Task: estimate the r2SCAN+rVV10 result for Gd-doped monoclinic Hf0.5Zr0.5O2 (P21/c) with Gd on 12.5% of cation sites and charge-compensating vacancies on 3.12% of O sites (clamped to the polar phase's (001) plane at 0% biaxial strain, in its own lowest orientation, one quasi-random Hf14Zr14Gd4O62 cell).
Answer: mass per unit volume 7.948 g/cm3 and effective frequency of the polar lattice vibrations 337 cm⁻¹

Task: estimate the RPBE result for a tin substitutional on aluminum in tetragonal Al2Cu [I4/mcm] (remark: not checked against measurements).
Answer: formation energy relative to the most stable Sn site in the extreme Cu-rich limit, where a native defect has zero formation energy 0.00 eV, formation energy relative to the most stable Sn site in the extreme Al-rich limit, where a native defect has zero formation energy 0.00 eV and formation energy above that of the most favorable Sn site, for chemical potentials at the middle of their allowed range 0.00 eV

Task: estimate the r2SCAN+rVV10 result for the 180° domain wall on (11-20) in wurtzite Al0.875La0.125N (the armchair inversion boundary, one random arrangement of 240 sites).
Answer: mean Al bond length in the bulk-like region of a domain 1.918 Å, mean La bond length in the bulk-like region of a domain 2.353 Å, d_mean(Al) at the domain wall 1.913 Å and d_mean(La) at the domain wall 2.357 Å

Q: What does RPBE//rev-vdW-DF2 give for the reaction Ir(CH2CHCCH2)(Cp)* → Ir(Cp)* + CH2CHCCH2* on Ir(211)?
A: The Ea from the adsorbed reactant is 0.23 eV.

Task: estimate the transition-state theory on r2SCAN+rVV10 result for the reaction N-SiH2(NEt2)* + NH3 → N-SiH2(NH2)* + HNEt2 (co-reactant's ligand exchange; following N-H* + SiH2(NEt2)2 → N-SiH2(NEt2)* + HNEt2; the grafted Si is bonded to one NH of the surface) on NH2/NH-terminated β-Si3N4(0001) (6.0 NH2 nm⁻², 6.0 NH nm⁻²) (1.50 nm² cell) (remark: this method missed its lab check on barriers).
Answer: log10 r (r in s⁻¹ per free site), from the gas phase at 1 Torr and 100 °C -12.8, log10 r (r in s⁻¹ per free site), from the gas phase at 1 Torr and 200 °C -9.7, log10 r (r in s⁻¹ per free site), from the gas phase at 1 Torr and 300 °C -7.7, log10 r (r in s⁻¹ per free site), from the gas phase at 1 Torr and 400 °C -6.3, log10 of the rate constant in s⁻¹ from the adsorbed state at 100 °C -5.7 and log10 of the rate constant in s⁻¹ from the adsorbed state at 200 °C -2.0

Task: estimate the r2SCAN on HSE06 geometries result for an arsenic substitutional on silicon paired with an arsenic substitutional on silicon in low quartz (SiO2) (charge +1, spin 1/2, about C1 symmetry, nucleus: As with 4 O at 1.71 to 2.00 Å, part of the defect and with the most spin) (remark: this charge is never the stable one; the isotropic part lacks core polarization; in a test radical the isotropic part was over 25% off the all-electron value).
Answer: A_iso(⁷⁵As) 4234 MHz and ⁷⁵As anisotropic HFCC (A∥ − A_iso)/2 86.0 MHz

Task: estimate the PBE0-D3(BJ) result for the gas-phase reaction [GaH2F]2 → 2 GaH2F (remark: not checked against measurements).
Answer: dissociation enthalpy (T = 298 K) 154.4 kJ mol⁻¹ and reaction entropy change at 298 K, 1 bar 172 J/(mol K)

Task: estimate the ωB97X-D3(BJ) result for gaseous POCl⁺ (doublet, cation of: chlorooxophosphorus).
Answer: P–O distance 1.449 Å, P–Cl distance 1.929 Å and chlorine–phosphorus–oxygen angle 125 degrees

Task: estimate the ωB97M-V//r2SCAN+rVV10 result for HBr adsorbed on the hydroxylated bixbyite In2O3 (111) surface (3.4 bridging OH nm⁻²) (coverage 0.56 per nm², intact) (remark: not checked against measurements; at best metastable, as a reacted form is lower in r2SCAN+rVV10).
Answer: E_ads (negative for stable adsorption) -0.35 eV

Q: What does DFT-r2SCAN give for an O atom (bonded to 2 Ga and 1 Zn; 2.80 Å from the defect) at an O vacancy holding one H (charge -1; as H on metal; the missing O was bonded to 1 In and 2 Ga; nearest metals Ga at 1.8 Å, Ga at 2.0 Å, Ga at 2.8 Å, In at 3.0 Å and Zn at 3.3 Å) in a-In–Ga–Zn–O with cation ratio In:Ga:Zn = 1:3:2 (remark: not checked against measurements; a learned potential made the glass; metals trap two of the electrons, and in HSE06 such forms are almost never as stable as charge +1; includes a lasting rearrangement of the glass; without the cell's charged background, about 0.2 eV higher per unit of positive charge; with the core hole its sign may differ)?
A: The O 1s binding energy shift without final-state effects, relative to the O average in the defect-free film is 0.31 eV and the initial-state O 1s core-level binding energy shift relative to the same atom in the defect-free structure is -0.01 eV.

Q: What does rev-vdW-DF2//r2SCAN+rVV10 give for the Si2Cl6/α-Al2O3(0001) adsorption system, bare surface (coverage 0.73 per nm², intact) (remark: not checked against measurements; at best metastable, as a reacted form is lower in r2SCAN+rVV10)?
A: The E_ads (negative for stable adsorption) is -0.85 eV.

Task: estimate the r2SCAN+rVV10 result for SiF4 adsorbed on bare amorphous InGaZnO4 (coverage 0.86 per nm², intact) (remark: not checked against measurements; one small patch, and a learned potential made the glass).
Answer: E_ads (negative for stable adsorption) -2.02 eV

Task: estimate the PBE0-D3(BJ) on r2SCAN+rVV10 geometries result for one HCl molecule in hybrid organosilica glass (SiCOH) with CH2 substituted for one in four bridging oxygens (simulation cell Si32C16O48H32) (at one cell's bottleneck, in a ring of 9 Si, 3 C and 6 O atoms, centred 0.81 Å from the nearest atom of the undisturbed glass, closest contact H to O 1.61 Å) (remark: not checked against measurements; the glass is a bond-switching model; the top is approximate, as no saddle converged).
Answer: activation energy for permeation, from the gas phase to the top of the easiest path through the glass 1.07 eV and diffusion energy barrier ΔE_diff (top of the easiest pathway through the glass, with the lowest-energy site as zero) 1.54 eV

Task: estimate the DFT (LDA) result for monoclinic (P21/c) HfO2 with Al on 6.25% of the cation sites and V on 6.25% of the cation sites (stress-free, one quasi-random Hf28Al2V2O64 cell).
Answer: orientationally averaged static dielectric constant, clamped cell 24.5, minimum principal static dielectric constant (clamped, constant strain) 16.0, intermediate principal clamped static permittivity ε^S 24.2 and largest principal static relative permittivity ε^S 33.3

Task: estimate the r2SCAN ΔSCF result for F on O's site next to a vacancy of Ti in anatase TiO2 [I41/amd] (charge -3, atom: O with 2 Ti at 1.80 to 1.84 Å, 2.0 Å from the defect) (remark: such values missed their lab check).
Answer: O 1s binding energy shift with respect to the pristine bulk -0.46 eV, initial-state contribution to the O 1s core-level shift relative to the perfect crystal -0.35 eV and final-state contribution to the O 1s core-level shift relative to the perfect crystal -0.11 eV

Q: What does ωB97M-V//ωB97X-D3(BJ) give for the gas-phase DEA channel Ge(SH)3 + e⁻ → Ge(SH)2⁻ + SH (remark: not checked against measurements)?
A: The thermodynamic threshold (T = 0 K) is 0.39 eV.

Q: What does transition-state theory with Eckart tunneling on ωB97M-V//ωB97X-D3(BJ) give for the gas-phase reaction Ir(CH2CHCH2)(CO)3 + HI → IrI(CO)3 + CH3CHCH2 (remark: this method missed its lab check on rates; part of the path wasn't followed, so the barrier may be higher)?
A: The log10 of the per-collision reaction probability at 100 °C in the high-pressure limit is -8.9, the log10 of the per-collision reaction probability at 200 °C in the high-pressure limit is -7.9, the log10 of the per-collision reaction probability at 300 °C in the high-pressure limit is -7.3 and the log10 of the per-collision reaction probability at 400 °C in the high-pressure limit is -6.8.

Q: What does DFT-HSE06 give for Ge-doped polar orthorhombic (Pca2_1) ZrO2 with Ge on 6.25% of the cation sites and uncompensated vacancies on 1.56% of the O sites (stress-free, one quasi-random Zr30Ge2O63 cell) (remark: not checked against measurements)?
A: The bulk modulus (Voigt–Reuss–Hill average) is 187 GPa and the shear modulus (Voigt–Reuss–Hill average) is 93 GPa.

Q: What does RPBE at r2SCAN's lattice give for a tin substitutional on hafnium paired with a silicon substitutional on hafnium in monoclinic HfO2 (charge 0, C1 symmetry, local vibrational mode: the 2nd highest of 3) (remark: its lab check passed, but had no case like this; may lie within the host's longitudinal optical band)?
A: The ω_harm is 820 cm⁻¹.

Task: estimate the CCSD(T)//PBE0-D3(BJ) result for the gas-phase reaction CoCp2 + H2 → CoCpH + CpH (remark: not checked against measurements; a ground state's spin is unsure; a large T1 diagnostic).
Answer: molar enthalpy of reaction, Δ_rH_m, at 298 K 214.9 kJ mol⁻¹

Q: What does scalar-relativistic CCSD(T) give for an isolated pair of neutral Ar atoms (lowest electronic state found, classical scattering by the repulsive part of the potential, by centre-of-mass energy) (remark: the same calculation in r2SCAN missed its lab check on noble gases' repulsion below 80 eV; less sure, as one determinant describes the pair poorly)?
A: The transport cross section at 100 eV is 3.75 Å², the transport cross section at 300 eV is 2.06 Å², the transport cross section at 1000 eV is 0.895 Å² and the transport cross section at 3000 eV is 0.384 Å².

Q: What does ωB97M-V/SMD//B3LYP-D4 with no outer waters give for the monoanion [Ti(HPO4)(OH)3(H2O)2]⁻ in water solution (distorted octahedral, singlet, ligand bound by 1 phosphoryl O, protonated at phosphoryl O; ligand, in any protonation state: phosphate)?
A: The HOMO eigenvalue is -9.926 eV, the lowest unoccupied molecular orbital (LUMO) energy (state may be diffuse) is 0.636 eV, the ΔE_solv (continuum model) is -323.3 kJ mol⁻¹ and the dipole moment about the center of mass is 4.43 D.

Task: estimate the ωB97M-V//ωB97X-D3(BJ) result for the gas-phase dissociative ionization e⁻ + TiF4(SMe2) → TiF4 + Me2S⁺ + 2 e⁻ (remark: not checked against measurements).
Answer: thermodynamic threshold (T = 0 K) 9.09 eV

Task: estimate the binary-encounter-Bethe (BEB) theory on Hartree-Fock orbitals with an ωB97M-V threshold result for gaseous MgH(tBu) (name: (tert-butyl)hydridomagnesium) (remark: not checked against measurements).
Answer: peak electron-impact TICS 14.7 Å² and electron impact energy at maximum σ_ion 66 eV

Task: estimate the RPBE result for cubic Mo [Im-3m] (in uniaxial strain normal to (111), lateral lattice held) (remark: past the first instability in r2SCAN).
Answer: true tensile stress at 33% strain 40.6 GPa, true tensile stress at 36% strain 40.2 GPa, true tensile stress at 39% strain 40.1 GPa, true tensile stress at 42% strain 40.1 GPa, true tensile stress at 45% strain 40.1 GPa and true tensile stress at 48% strain 39.8 GPa

Q: What does DFT-r2SCAN give for an In atom (with a share of the trapped electrons; neighbours O at 2.11, 2.19, 2.22 and 2.24 Å; nearest metal In at 2.86 Å; 2.38 Å from the defect) at interstitial H (charge -1; as a hydroxyl; nearest metals Ga at 2.3 Å, In at 2.4 Å, In at 2.4 Å, Zn at 2.5 Å and Ga at 2.5 Å) in amorphous In-Ga-Zn oxide (In:Ga:Zn = 2:2:1) (remark: not checked against measurements; a learned potential made the glass; it may ionize in a larger cell; metals trap two of the electrons, and in HSE06 such forms are almost never as stable as charge +1; without the cell's charged background, about 0.2 eV higher per unit of positive charge; with the core hole its sign may differ)?
A: The In 1s binding energy shift without final-state effects, relative to the In average in the defect-free film is -0.02 eV and the initial-state In 1s core-level binding energy shift relative to the same atom in the defect-free structure is 0.30 eV.

Q: What does HSE06-D3(BJ)//r2SCAN+rVV10 give for (10-10) surface of fluorinated wurtzite-type ZnO, 11.9 F atoms/nm² (1.34 nm² cell) (remark: the surface is metastable, as it has a lower form)?
A: The slab VBM vs. vacuum is -8.88 eV and the lowest unoccupied state of the slab, referenced to the vacuum level is -5.80 eV.

Task: estimate the BEEF-vdW on rev-vdW-DF2 geometries result for an ordered monolayer of the sulfonic acid C12H26O3S (R-SO3H → RSO3* + H*, R = dodecyl, H* on a surface anion) on pristine m-ZrO2(-111) (remark: not checked against measurements; a small difference, which magnifies errors).
Answer: ΔE_rxn per additional molecule for a coverage change from 2.25 to 4.51 nm⁻² (exothermic if negative) -1.4 eV

Q: What does r2SCAN on r2SCAN+rVV10 geometries give for a surface Ti atom (bonded to 5 Si, and to Cl of the adsorbate; 0.1 Å above the adsorbate-free surface's top heavy atom) beside adsorbed atomic Cl on bare C54-TiSi2(001) (coverage 0.64 per nm²) (remark: the thin slab distorts; the surface is metastable, as it has a lower form; includes a rearrangement of the slab; a bond of the surface opens)?
A: The ground-state QTAIM charge of Ti is 1.28 e and the Bader atomic charge q(Ti) in the core-hole final state, hole charge counted is 0.86 e.

Q: What does r2SCAN on r2SCAN+rVV10 geometries give for V_Pb at a (110) 180° domain wall in tetragonal PbTiO3 (with a and b clamped to SrTiO3, charge -2, defect at (0, 0, 0) of the non-polar parent's cell, one defect per 91 Å² of wall) (remark: not checked against measurements; uncorrected for its images' field, which can attract the wall)?
A: The barrier to the wall stepping through the defect in the more favorable direction is 0.269 eV, the Eb (wall step through the defect, harder direction) is 0.269 eV, the Ea for domain-wall motion past the defect (overall, easy direction) is 0.462 eV and the highest overall energy barrier for domain-wall motion past the defect in the harder direction is 0.463 eV.

Task: estimate the DFT-HSE06 result for V_O + 2 F near the a-SiO2/a-InGaZnO4 interface (1.6 Å into the amorphous SiO2 from interface 1) (remark: one site in one model; not checked against measurements).
Answer: energy gained by binding 2 separate interstitial F atoms from 3.8 Å into a-SiO2 (positive if bound), EF at the middle of the a-InGaZnO4 band gap 3.28 eV and interstitial-F binding energy (positive if bound) relative to 2 separate F_i 3.8 Å into amorphous SiO2, Fermi energy at the a-InGaZnO4 CBM 3.28 eV

Task: estimate the CCSD(T)//PBE0-D3(BJ) result for the gas-phase reaction Ca(Me-amd)2 + H2O → Ca(OH)(Me-amd) + HMe-amd (Me-amd: N,N'-dimethylacetamidinato) (remark: not checked against measurements).
Answer: molar enthalpy of reaction, Δ_rH_m, at 298 K 46.7 kJ mol⁻¹